Simulation summary

compound & symmetry & system & method & remark & result & measured \\
\hline
Zn$_4$BeSSe$_4$ & No. 160 & - & DFT (PBEsol) & - & calculated VBM–CBM gap 1.59 eV & - \\
NbSc$_2$LiO$_6$ & No. 146 & +4.5% equibiaxial strain in (0001) & DFT (PBEsol) & - & E$_{strained}$ − E$_{unstrained}$ 41.95 meV atom⁻¹; average in-plane stress (tensile positive) 12.46 GPa & - \\
Rb2CdF4 & I4/mmm & +1.6% biaxial strain in the (001) plane & r2SCAN meta-GGA & - & static k value 13.8 & - \\
ScAgSn2 & P4/mmm & - & rMS-RPBEl & - & mean atomic volume 21.6 A^3/atom & - \\
Al$_2$GaB$_2$Sb$_5$ & No. 160 & - & r²SCAN0 & - & calculated minimum direct band gap 1.017 eV & - \\
cubic barium zirconate & - & +4.5% [110]/[001] shear strain & DFT-LDA & - & static k value 73.7 & unstrained BaZrO3 (perovskite, Pm-3m): static permittivity = 43 (298 K) \\
Sc$_3$AsS$_2$ & No. 164 & - & r²SCAN+SOC & - & enthalpy of formation -1.98 eV atom⁻¹ & - \\
CdIn2SiO6 & R3 & +2.25% biaxial strain in the (0001) plane, other dimensions held & EV93 & - & mean high-frequency relative permittivity 4.482; mean long-wavelength refractive index 2.117 & - \\
Fe$_4$AsP$_3$Te$_4$ & No. 1 & - & DFT-LDA & doubtful: it includes the strain energy of another functional's geometry & enthalpy of formation -0.51 eV atom⁻¹ & - \\
lithium zirconium chloride & No. 148 & - & rev-vdW-DF2 & - & second-order elastic constant C$_{33}$ 27.94 GPa; second-order elastic constant C$_{44}$ 6.47 GPa; Voigt-Reuss-Hill Poisson ratio ν$_{VRH}$ 0.250 & - \\
pyrite-type magnesium peroxide & - & - & DFT-LDA & - & static k value 6.3 & - \\
Be$_5$STe$_4$ & No. 160 & -1% equibiaxial strain in (10$\bar{1}$0) & HSE06 hybrid DFT & - & calculated minimum direct band gap 2.678 eV; E$_{strained}$ − E$_{unstrained}$ 1.922 meV atom⁻¹; average in-plane stress (tensile positive) -1.510 GPa & - \\
MgY4Se7 & Cm & +3% uniaxial strain along [010] & DD-RSH-CAM & - & calculated VBM–CBM gap 1.74 eV & - \\
Mg2HfS3O & Cm & - & DFT (PBEsol) & - & enthalpy of formation -1.75 eV atom⁻¹ & - \\
BaAuIn3 & I4mm & -2% biaxial strain in the (110) plane & r2SCAN meta-GGA & - & lowest optical-branch frequency at the BZ center (negative for an imaginary mode) 43.84 cm⁻¹ & - \\
Ga3PSb2 & I-4m2 & at 1 GPa & DFT (PBEsol) & without LO-TO splitting & top zone-centre optical mode 322 cm⁻¹ & - \\